Calculated properties

Within r2SCAN meta-GGA, C_O in α-Al2O3 (space group R-3c) (spin-polarized, total moment 0 μB at charge state +4 and 1 μB at charge state +3) (remark: it has rearranged away from the named sites; the same atoms are lower as another defect; an unsure charge correction) is found to have a mass-weighted displacement ΔQ between the charge states (+4/+3) of 1.81 amu^½ Å and a largest displacement of an atom between the charge states (+4/+3) of 0.25 Å.
Within DD-r2SCAN, Vac_Ga-Ge_Ga in wurtzite GaN (space group P63mc) (spin-polarized, total moment 2 μB at charge state 0 and 1 μB at charge state -1) is found to have a mass-weighted displacement ΔQ between the charge states (0/-1) of 1.68 amu^½ Å and a largest displacement of an atom between the charge states (0/-1) of 0.11 Å.
Within HSE06 hybrid DFT, oxygen vacancy near the a-ZrO2/a-SiO2 interface (distance to interface 2 = 1.3 Å, in a-ZrO2, Zr coordination number 3) (remark: one site in one model; the glass itself may hold the carrier; the defect moves or rebonds away from this site; a nearby site is lower; a lower state of another sort isn't counted; a lower structure may be missing; this method missed its lab check; includes rebonding) is found to have a mass-weighted displacement ΔQ between the charge states (+2/0) of 18.2 amu^½ Å.
Vac_Ga-N_O in monoclinic Ga2O3 (CN(Ga site) = 4 O at 1.84 Å on average, CN(O site) = 3 Ga at 1.87 Å on average, total moment 1 μ_B in the +1 charge state and 2 μ_B in the 0 charge state, using the metastable structure of the +1 charge state) was studied in r2SCAN meta-GGA (remark: it has rearranged away from the named sites; the same atoms are lower as another defect; one charge is never the lowest (negative U)), where its mass-weighted displacement ΔQ between the charge states (+1/0) equals 5.45 amu^½ Å and its largest displacement of an atom between the charge states (+1/0) equals 0.75 Å.